{"compound": "tantalum phosphide (TaP)", "space_group": "I4_1md, tetragonal", "system": "freestanding (112) thin film (t = 1.74 nm), 16 atomic layers, unlike faces with the top one Ta-terminated", "method": "PBEsol on rescaled r²SCAN geometries", "remark": "this method missed its lab check on elements' work functions", "(Φ_top + Φ_bottom)/2 [eV]": 4.21}
{"compound": "molybdenum adatom layer on the silicon-terminated Mo5Si3(110) surface", "system": "1.01 nm² cell", "method": "rev-vdW-DF2", "remark": "lies above a mixture of thinner and denser layers in rev-vdW-DF2", "work function at a coverage of 9.9 per nm² [eV]": 4.41, "average Bader charge per adsorbate at a coverage of 9.9 nm⁻² [e]": 0.06, "work function at a coverage of 11.9 per nm² [eV]": 4.49, "average Bader charge per adsorbate at a coverage of 11.9 nm⁻² [e]": 0.06}
{"compound": "single Ru atom on freestanding pristine monolayer 1T-TiS2", "system": "where it lands, in a periodic sheet of 48 atoms", "method": "r²SCAN+rVV10", "work function on the side with the atom [eV]": 5.50}
{"compound": "an adlayer of atomic P on Mo/Si-terminated tetragonal MoSi2(110)", "system": "1.25 nm² cell", "method": "rev-vdW-DF2", "work function at a coverage of 0.8 per nm² [eV]": 4.64, "average Bader charge per adsorbate at a coverage of 0.8 nm⁻² [e]": -1.11, "work function at a coverage of 2.4 per nm² [eV]": 4.95, "average Bader charge per adsorbate at a coverage of 2.4 nm⁻² [e]": -1.09, "work function at a coverage of 5.6 per nm² [eV]": 5.62, "average Bader charge per adsorbate at a coverage of 5.6 nm⁻² [e]": -0.99}
{"compound": "Ru(10-11) slab with a NH adsorbate layer", "system": "0.93 nm² cell", "method": "rev-vdW-DF2", "remark": "at best metastable in rev-vdW-DF2; lies above a mixture of thinner and denser layers in rev-vdW-DF2", "work function at a coverage of 14.0 per nm² [eV]": 3.28, "average Bader charge per adsorbate at a coverage of 14.0 nm⁻² [e]": -0.57}
{"compound": "SiF-covered Ni/Si-terminated NiSi(010) (b < a < c setting)", "system": "1.16 nm² cell", "method": "rev-vdW-DF2", "work function at a coverage of 0.9 per nm² [eV]": 5.21, "average Bader charge per adsorbate at a coverage of 0.9 nm⁻² [e]": 0.15, "work function at a coverage of 6.9 per nm² [eV]": 6.41, "average Bader charge per adsorbate at a coverage of 6.9 nm⁻² [e]": 0.19, "work function at a coverage of 8.7 per nm² [eV]": 6.35, "average Bader charge per adsorbate at a coverage of 8.7 nm⁻² [e]": 0.20}
{"compound": "ruthenium aluminide (RuAl)", "space_group": "Pm-3m, cubic", "system": "freestanding (100) thin film (t = 0.45 nm), 3 atomic layers, both faces Al-terminated", "method": "PBEsol on rescaled r²SCAN geometries", "remark": "this method missed its lab check on elements' work functions", "work function [eV]": 3.61}
{"compound": "Pd2Si", "space_group": "P-62m", "system": "free-standing 0.79 nm diameter [0001] nanowire, 12 atoms per repeat, as Pd8Si4", "method": "r²SCAN", "remark": "this method missed its lab check on elements' work functions", "work function [eV]": 4.57}
{"compound": "titanium disilicide (TiSi2)", "space_group": "Fddd, orthorhombic", "system": "freestanding (010) thin film (t = 1.85 nm), with a the shortest axis and c the longest, 27 atomic layers, both faces Si-terminated and cut 0.72 Å above the next Ti layer", "method": "RPBE on rescaled r²SCAN geometries", "remark": "this method missed its lab check on elements' work functions", "work function [eV]": 4.34}
{"compound": "CH3O adlayer on the Si-terminated Mo3Si(110) surface", "system": "1.35 nm² cell", "method": "rev-vdW-DF2", "work function at a coverage of 0.7 per nm² [eV]": 4.63, "average Bader charge per adsorbate at a coverage of 0.7 nm⁻² [e]": -0.80, "work function at a coverage of 3.0 per nm² [eV]": 3.97, "average Bader charge per adsorbate at a coverage of 3.0 nm⁻² [e]": -0.80, "work function at a coverage of 5.9 per nm² [eV]": 3.63, "average Bader charge per adsorbate at a coverage of 5.9 nm⁻² [e]": -0.80}
{"compound": "initially bare Pt(111), after adsorbing 15.0 Cl per nm²", "system": "0.80 nm² cell", "method": "r²SCAN+rVV10", "remark": "a rebuilt layer, which a real surface needn't reach; r2SCAN+rVV10's magnetism here may be an artefact; this method missed its lab check on level shifts", "work function Φ [eV]": 7.10, "work function change upon surface modification [eV]": 1.31}
{"compound": "Al adlayer on the W(110) surface", "system": "1.14 nm² cell", "method": "rev-vdW-DF2", "work function at a coverage of 0.9 per nm² [eV]": 4.79, "average Bader charge per adsorbate at a coverage of 0.9 nm⁻² [e]": 0.66, "work function at a coverage of 8.8 per nm² [eV]": 4.49, "average Bader charge per adsorbate at a coverage of 8.8 nm⁻² [e]": 0.44, "work function at a coverage of 10.5 per nm² [eV]": 4.42, "average Bader charge per adsorbate at a coverage of 10.5 nm⁻² [e]": 0.43}